La5AgS8 (I-4); r²SCAN; electronic permittivity: 7.36; ionic permittivity: 20.8; refractive index: 2.71; birefringence: 0.018; reflectance below the gap: 0.213; electronic polarisability: 54.0 Å³ per formula unit
La3AsO6 (Cmc21); r²SCAN (remark: has imaginary modes); electronic permittivity: 4.03; refractive index: 2.01; birefringence: 0.042; reflectance below the gap: 0.112; electronic polarisability: 20.4 Å³ per formula unit; highest polar longitudinal frequency: 698 cm-1